Calculated properties

Within hybrid DFT (HSE06), a (10-10) film of Ca3Mg3In2Ga (about 14 Å thick (on the ordered crystal's own axes), with Ba for the outermost Ca) is found to have a calculated E_g of 0.0 eV.
The (11-20) surface of CdIn4Sb4S [R3m] (6.8 Å film) was studied in DFT-PBEsol, where its surface energy σ equals 0.4 J m⁻².
Within DFT-PBEsol, Mg₃MnO₄ (100) [I4/mmm, No. 139] (4.3 Å film) (remark: not the ground state) is found to have a max. atomic spin moment m_s of 4.182 Bohr magnetons.
Within SCAN+rVV10, a neutral V_K center in KSO₄ [P-1, No. 2] (24-atom cell, from the pure elements) is found to have a formation energy of 6.2 eV.
Within rev-vdW-DF2, VSn2S4Se2 [C2/m] is found to have an E_form of -0.5 eV/atom.
A Ga_Ge center in Zn₂GeO₄ [R-3, No. 148] (1 in 6) was studied in DFT (LDA), where its total magnetization of the cell equals 0.994 Bohr magnetons and its max. atomic spin moment m_s equals 0.188 Bohr magnetons.
Within DFT (LDA), V₄Al₅ (001) [I4/mmm, No. 139] (7.1 Å film) (remark: doubtful: it includes the strain energy of another functional's geometry) is found to have a surface energy σ of 2.0 J m⁻².
Within DFT (LDA), the (100) surface of BaAl2S4 [I422] (11.5 Å film) (remark: doubtful: it includes the strain energy of another functional's geometry) is found to have a surface energy σ of 0.3 J m⁻².
Within HISS, Cs₄RhO₄ (010) [C2/m, No. 12] (6.6 Å film) is found to have a max. atomic spin moment m_s of 1.601 Bohr magnetons.
Within DFT (r2SCAN), K₂PtSb₂ (100) [Cmcm, No. 63] (13.8 Å film) is found to have a surface energy σ of 0.2 J m⁻².
Within PET-OMat-S (machine-learned potential), a Eu_Sr center (next to 12 Al, 1 Ca and 3 Sr) in ordered Sr₀.₇₅Ca₀.₂₅Al₂ [Cm, No. 8] (1 in 9) is found to have a ΔE_sub of -0.5 eV.
Within hybrid DFT (HSE06), AgCu₆ (100) [Immm, No. 71] (6.6 Å film) (remark: doubtful) is found to have a N(E) within ~0.2 eV of E_F of 0.204 states/eV per atom.